Calculated properties

[mBEEF] LiCa2AgBr6 (R3), +4.5% uniaxial strain along [1-100]: calculated smallest direct gap = 4.052 eV
[HSE06] ordered SrBr1.75Cl0.25 (Pm): mean distance from Br to its 3 nearest neighbours = 3.128 Å, mean distance from Cl to its 3 nearest neighbours = 2.946 Å
[MACE-MPA-0 (machine-learned potential)] Sr-Au-Ni-Zn compound SrAuNiZn (R3m): formation energy = -0.3 eV/atom
[r²SCAN+D3(BJ)] zinc titanium oxide ZnTiO3 (Cmc21): formation energy = -2.6 eV/atom [expt.: ZnTiO3 (R-3): formation enthalpy -309.1 kcal/mol (298 K)]
[r²SCAN] potassium lithium gallium fluoride K2LiGaF6 (Fm-3m): volume = 12 Å³/atom
[r²SCAN+rVV10] CaTlSCl (R3m): lattice constant a = 4.041 Å, lattice constant c = 23.30 Å, density = 4.716 g/cm³, mean distance to the nearest neighbour = 2.835 Å, mean distance from S to its 6 nearest neighbours = 2.882 Å
[HSE06+D3] GaBrI2 (C2/m), at 4.5 GPa: lattice constant a = 12.35 Å, lattice constant b = 6.828 Å, lattice constant c = 7.683 Å, density = 5.247 g/cm³, mean distance to the nearest neighbour = 2.445 Å, shortest distance from I to its first shell of neighbours = 2.442 Å
[HSE06] Pd-Cu compound PdCu2 (P-3m1): density of states within about 0.2 eV of the Fermi level = 0.296 states/eV per atom, mean Fermi velocity = 9.639 10⁵ m/s
[r²SCAN] Mo-Ir-Pt compound Mo3IrPt2 (P4/mmm): density = 16.03 g/cm³, mean distance to the nearest neighbour = 2.722 Å, lattice constant a = 2.722 Å, lattice constant c = 12.16 Å, mean distance from the Mo site to its 12 nearest neighbours = 2.772 Å
[r²SCAN] YCd2PO6 (R-3): hole mass (harmonic mean over directions) = 3.267 m_e
[r²SCAN+D3(BJ)] HfTeHBr (R3m): volume = 21 Å³/atom
[r²SCAN] In4AsPBi2 (I-4), +0.75% biaxial strain in the (001) plane (remark: without LO-TO splitting): highest zone-center phonon = 289 cm-1